At the HSE06 level, monoclinic Mo1 O6 Pb3 (C2/m) (under biaxial strain of -1% in the (001) plane) shows a theoretical band gap of 2.00 eV.

In the lab, AgGaO2 (β, cristobalite type) shows a band gap of 2.18 eV. According to MGGAC, trigonal AgGaO$_{2}$ (silver gallium oxide) (P3m1) has a theoretical band gap of 1.08 eV.